First-principles data

Compound & Functional & Thermal trap depth of the first electron [eV] & First-electron relaxation energy [eV] & Effective correlation energy U [eV] \\
\hline
HfO$_2$ with a four-coordinated vacancy next to strontium under Δμ(O) = −3 eV conditions & VASP (HSE06 single points, Freysoldt) & 1.81 & 1.20 & 0.627 \\